DFT results

## wurtzite AlN (space group P63mc), C on N's site next to Ge on Al's site, charge +1, spin 1/2, about Cs symmetry, nucleus: Al with 4 N at 1.88 to 1.93 Å, 4.81 Å from the atom with the most spin
HSE06 results
quadrupole coupling eQVzz/h of ²⁷Al: 4.69 MHz
field-gradient asymmetry η: 0.04
net spin on the atom (in its Voronoi cell): 0.005 electrons
net p spin on the atom (in its PAW sphere): 0.003 electrons
net d spin on the atom (in its PAW sphere): 0.001 electrons

## α-Al2O3 (space group R-3c, No. 167), Zr-Y pair (Zr(Al)–Y(Al)), charge -1, spin 1, about C1 symmetry, nucleus: Al with 6 O at 1.74 to 2.04 Å, 3.31 Å from the atom with the most spin
PBEsol on HSE06 geometries results
quadrupole coupling eQVzz/h of ²⁷Al: -10.4 MHz
net spin on the atom (in its Voronoi cell): 0.006 electrons